DFT results

1. gallium nitride GaN, hydrogen–oxygen defect pair (H_i–O_N), μ_tot(q = +2) = 0 μB, μ_tot(q = +1) = 1 μB, q = +2 in a metastable atomic configuration: HISS (remark: one charge is never the lowest (negative U); the pair isn't bound at some charges; such values missed their lab check) Franck-Condon photoionization energy for electron release from charge +1 1.97 eV, vertical emission energy for radiative hole capture at charge state +1 2.09 eV
2. HfZrO4 [Pc], Sc on Hf's site next to a vacancy of O, on the O site with 2 Hf + 1 Zr neighbours at a mean 2.11 Å, net spin 1 μB at charge +2 and 0 μB at charge +1: DD-r2SCAN (remark: the host also self-traps holes; such values missed their lab check) optical ionization energy (vertical) for hole detrapping from charge +2 2.22 eV